| compound | space group | system | method | power factor S²σ at optimal hole doping at 900 K for a relaxation time of 10 fs [μW/(cm K²)] | maximum p-type power factor along the best axis at 900 K (τ = 10 fs) [μW/(cm K²)] | p-type PF_best/PF_worst at 900 K and the optimal doping for the best axis |
|---|---|---|---|---|---|---|
| SnGeO₃ | R3̄ | temperature: 900, bands: hse06, doping: 21 | Boltzmann transport at a constant relaxation time (r2SCAN's bands fitted to HSE06's, with spin-orbit coupling) | 13.9 | 16.3 | 1.3 |
| Bi₃W₂SbO₁₂ | P1 | temperature: 900, doping: 19 | r²SCAN | 6.6 | 14.5 | 8.2 |